Simulation summary

[r²SCAN] Si3Ge2Sn (space group Pm), Si-site Pb (site 5 of 6), substitution level 1/12: unit-cell edge length a = 7.059 Å, cell parameter along the b axis = 4.079 Å, unit-cell parameter c = 9.998 Å, average nearest-neighbor distance at the 4-coordinate dopant site = 2.622 Å, per-atom volume change ΔV/V_0 = 3.237 %